First-principles data

r²SCAN+rVV10 predicts that a (110)-oriented thortveitite-type In2Si2O7 surface has a surface energy γ of 1.18 J/m^2.
HSE06 gives ZnInAsSe (R3m) a p-type Fermi surface complexity factor calculated with the HSE06 hybrid functional of 1.4, a HSE06 hole effective mass along the lightest direction of 0.20 m0, a mh* in the heaviest direction (HSE06) of 2.09 m0, a smallest HSE06 direct gap between the top two valence bands near the band edge of 0.19 eV, an assured valence-band Fermi surface complexity factor Nv*K* from HSE06 of 1.4 and an assured HSE06 hole DOS effective mass of 0.35 m0.
HSE06 predicts that Cs2Mg3SnP4 (#164) has a calculated band gap including spin-orbit coupling of 1.29 eV and an energy above the convex hull of competing phases of -10 meV/atom.
DD-r²SCANH with spin-orbit coupling gives MgCdSe2 (#122) a DD-r²SCANH direct–fundamental gap difference Eg,dir − Eg of 0.00 eV.